Calculated properties

Ba2Pd4InSn3 (C222, no. 21), Zn substitutional on Pd (site 2 of 3), substitution level 1/12 by PBEsol -> lattice parameter a 6.665 Å, b lattice parameter 6.677 Å, length of lattice vector c 10.69 Å, average distance from the impurity site to the 4 nearest atoms 2.702 Å, change in cell volume per atom 0.170 %
CaPtAl (100) (Pnma, no. 62), film thickness 3.5 Å by PBEsol -> γ_surf 1.26 J/m2
SrLaCoH6 (F-43m, no. 216) by LDA -> electronic density of states near the Fermi level (within about 0.4 eV) 0.373 states/eV per atom, maximum spin magnetic moment on a single atom 0.001 μ_B
TiHfCN (P4/mmm), (110) surface, 4.4 Å film by r²SCAN -> electronic density of states near the Fermi level (within about 0.2 eV) 0.310 states/eV per atom
SrIrGaO6 (P312, no. 149) by PBEsol -> electronic density of states near the Fermi level (within about 0.2 eV) 0.686 states/eV per atom, G_VRH 38.96 GPa, Young's modulus (Voigt–Reuss–Hill average) 103.2 GPa, C11 194.3 GPa, C12 103.8 GPa, C13 61.36 GPa
HfZr2Ru9C3 (P-3m1, no. 164) by r²SCAN -> atomic volume 13.5 Å^3/atom
Pb2CdO2I2 (C2/m, no. 12) by r2SCAN+rVV10 -> directional harmonic mean hole mass ⟨1/mh*⟩⁻¹ 1.075 m0
ordered Mg0.25Zn0.75Se0.5Te0.5 (Pmm2, no. 25) by HSE06 -> atomic volume 26.9 Å^3/atom
V2MoTe6 (C2/m, no. 12), 2D slab, layer count 2 by r2SCAN+D3(BJ) (remark: doubtful) -> electronic density of states near the Fermi level (within about 0.2 eV) 0.314 states/eV per atom
BaMn2Bi2 (101) (I4/mmm, no. 139), film thickness 4.3 Å by HSE06 (remark: not the ground state) -> magnetic moment per atom 1.97 Bohr magnetons per atom
PdSn (Pnma, no. 62) by MS-PBEl -> electronic density of states near the Fermi level (within about 0.2 eV) 0.233 states/eV per atom
Rh3Pt (0001) (P6_3/mmc, no. 194), film thickness 4.4 Å by WC (remark: doubtful) -> electronic density of states near the Fermi level (within about 0.2 eV) 1.721 states/eV per atom
Fe3Pt (100) (I4/mmm, no. 139), film thickness 5.5 Å by r²SCAN -> γ_surf 2.33 J/m2
CaY2As2 (P4/mbm), (100) surface, 7.8 Å film by sX-LDA (remark: doubtful: this k-mesh is coarse for a metal) -> electron affinity (EA) 3.54 eV
Ti3Pd5 (P4/mmm, no. 123), Hf substitutional on Ti (next to 9 Pd and 5 Ti), substitution level 1/12 by r²SCAN -> electronic density of states near the Fermi level (within about 0.4 eV) 0.670 states/eV per atom
NbMoCoAl9 (P312) by r²SCAN -> electronic density of states near the Fermi level (within about 0.4 eV) 0.586 states/eV per atom
CrIr4, (110) thin film, film thickness ~8 Å, {210}-oriented with respect to the parent cubic axes, Ni in place of the outermost Ir by LDA -> electronic density of states near the Fermi level (within about 0.2 eV) 1.414 states/eV per atom, spin polarisation in the vicinity of the Fermi level 0.81 %, maximum spin magnetic moment on a single atom 0.114 μ_B
BaScV2O8 (P-3m1, no. 164), neutral vacancy on the O sublattice (1-fold site), 36-site supercell, all Δμ = 0 relative to the elemental phases by r²SCAN -> ΔEf -1.48 eV
Mg2Pb3S4Se (11-20) (R-3m, no. 166), film thickness 4.0 Å by PBEsol -> ionisation energy 5.34 eV
Ta3Mo (Pmma, no. 51) by HSE06 -> electronic density of states near the Fermi level (within about 0.2 eV) 0.726 states/eV per atom
1T-ZrTe2, Sn substitutional on Zr, substitution level 1/9 by OFR2 -> electronic density of states near the Fermi level (within about 0.4 eV) 0.323 states/eV per atom
CrSeI (P2_1/m, no. 11), S substitutional on Se, substitution level 1/8 by vdW-DF-cx+U -> total spin moment per cell 24 μ_B, maximum spin magnetic moment on a single atom 3.353 μ_B
ZrCu6Ga6 (Immm, no. 71) by HSE06 -> electronic density of states near the Fermi level (within about 0.4 eV) 0.194 states/eV per atom
CuBO2 (I-42d), (110) surface, 6.1 Å film by r²SCAN -> ionisation energy 5.25 eV